## monoclinic Zn8Ni4Y [C2/m, monoclinic], Pd_{Ni} center, substitution level 1/8
PBEsol results
mean density of states in a window of roughly ±0.4 eV centred on E_F: 0.509 states/eV per atom

## cubic PdPtCa2 [Fm-3m, cubic], Li_{Pd} center, substitution level 1/8
vdW-DF3-opt2 results
mean density of states in a window of roughly ±0.4 eV centred on E_F: 0.291 states/eV per atom

## tetragonal Nb4BaO6 [P4/mmm, tetragonal], Pb_{Nb} center (5-fold site), Pb doping level: 25%
optB86b-vdW results
mean density of states in a window of roughly ±0.4 eV centred on E_F: 0.165 states/eV per atom

## trigonal ZrHfSe2Te2 [P-3m1, trigonal], neutral Te_{Se} center (next to 3 Hf), 48-atom supercell
MVS results
mean density of states in a window of roughly ±0.4 eV centred on E_F: 0.102 states/eV per atom

## orthorhombic In2Al2IrBa [Pmc2_1, orthorhombic]
PBEsol results
mean density of states in a window of roughly ±0.4 eV centred on E_F: 0.310 states/eV per atom
Voigt–Reuss–Hill shear modulus: 36.90 GPa
E_Hill: 92.30 GPa
highest Gamma-point phonon wavenumber of the calculated cell: 295.6 cm-1
excess enthalpy over a mechanical mixture of Pmma BaIrIn4 and Pmma BaIrAl4: 62.78 meV per atom
Poisson's ratio from the Hill-averaged bulk and shear moduli: 0.251

## orthorhombic Al6CoFe5 [Cmmm, orthorhombic]
r2SCAN results
mean density of states in a window of roughly ±0.4 eV centred on E_F: 0.546 states/eV per atom
spin polarisation near the Fermi level: -25.49 %
largest local spin magnetic moment μ_spin: 2.300 μB

## orthorhombic Al8AgNi6Pt [Cmmm, orthorhombic], neutral V_{Ni} center (site 1 of 3), 32-atom supercell
HSE06 results
mean density of states in a window of roughly ±0.4 eV centred on E_F: 0.281 states/eV per atom

## Ti2PdCu2Zn2 [R-3m], neutral Pd-on-Zn antisite, 28-atom cell
SOGGA results
mean density of states in a window of roughly ±0.4 eV centred on E_F: 0.666 states/eV per atom
spin polarisation near the Fermi level: 2.50 %
total magnetization of the cell: 3.991 μB
largest local spin magnetic moment μ_spin: 0.437 μB

## tetragonal In8IrLa2 [P4/mmm, tetragonal], neutral In_{i} center, 33-atom supercell
HSE12 results
mean density of states in a window of roughly ±0.4 eV centred on E_F: 0.288 states/eV per atom

## orthorhombic ZrSc2O [Cmmm, orthorhombic]
mBEEF results
mean density of states in a window of roughly ±0.4 eV centred on E_F: 0.824 states/eV per atom

## triclinic Ni3P (trinickel phosphide) [P1, triclinic], O_{P} center, substitution level 1/8
HSE06 results
mean density of states in a window of roughly ±0.4 eV centred on E_F: 0.375 states/eV per atom

## La4NiPt3Sn2 [Cm]
PBEsol results
mean density of states in a window of roughly ±0.4 eV centred on E_F: 0.648 states/eV per atom
excess enthalpy over a mechanical mixture of Cmmm La2Ni2Sn and Cmmm La2Pt2Sn: -6.497 meV per atom

## triclinic Sc4BBr3Cl2 [P-1, triclinic]
LDA results
mean density of states in a window of roughly ±0.4 eV centred on E_F: 0.407 states/eV per atom

## trigonal Ta2N (ditantalum nitride) [P-31m, trigonal], W_{Ta} center, substitution level 1/18
vdW-DF3-opt2 results
mean density of states in a window of roughly ±0.4 eV centred on E_F: 0.412 states/eV per atom

## Ti3B4 [C2/m], Ga substituting for B (3-fold site), 1 in 20
r²SCAN+rVV10 results
mean density of states in a window of roughly ±0.4 eV centred on E_F: 0.358 states/eV per atom

## cubic AuCo4Ti [F-43m, cubic], Nb_{Ti} center, substitution level 1/4
LDA results
mean density of states in a window of roughly ±0.4 eV centred on E_F: 1.366 states/eV per atom
spin polarisation near the Fermi level: -56.37 %
total magnetization of the cell: 16.42 μB
largest local spin magnetic moment μ_spin: 1.219 μB

## triclinic Mo3TaS4Se4 [P1, triclinic], P_{Se} center (site 3 of 4), substitution level 1/8
HSE06+D3(BJ) results
mean density of states in a window of roughly ±0.4 eV centred on E_F: 0.245 states/eV per atom

## cubic PtCaSi [P2_13, cubic]
vdW-DF-cx results
mean density of states in a window of roughly ±0.4 eV centred on E_F: 0.320 states/eV per atom

## tetragonal ZnRhRuTi [P4mm, tetragonal], neutral V_{Ti} center, 32-atom supercell
HSE06 results
mean density of states in a window of roughly ±0.4 eV centred on E_F: 0.408 states/eV per atom

## rhombohedral NiCoTaSi3 [R3m, rhombohedral], As_{Si} center (next to 3 Co and 1 Ni), substitution level 1/12
PBEsol results
mean density of states in a window of roughly ±0.4 eV centred on E_F: 0.350 states/eV per atom

## orthorhombic TiWNb2Si4 [Pmm2, orthorhombic], Ta_{W} center, substitution level 1/4
PBEsol results
mean density of states in a window of roughly ±0.4 eV centred on E_F: 0.503 states/eV per atom

## cubic Al3MnBa [Pm-3m, cubic]
PBEsol results
mean density of states in a window of roughly ±0.4 eV centred on E_F: 0.448 states/eV per atom

## tetragonal Al5CuNi3Co [P4mm, tetragonal]
r2SCAN results
mean density of states in a window of roughly ±0.4 eV centred on E_F: 0.350 states/eV per atom
spin polarisation near the Fermi level: 2.09 %
largest local spin magnetic moment μ_spin: 0.800 μB

## trigonal Pd2Co4Fe2Mn [P3m1, trigonal], Ga_{Co} center (next to 9 Co and 3 Pd), Ga doping level: 25%
LDA results
mean density of states in a window of roughly ±0.4 eV centred on E_F: 1.281 states/eV per atom
spin polarisation near the Fermi level: -26.53 %
total magnetization of the cell: 10.18 μB
largest local spin magnetic moment μ_spin: 2.615 μB